compound	symmetry	theory	calculated smallest direct band-gap energy Eg,dir [eV]
Li3BiO4	P42/mnm, No. 136	HSE06	2.97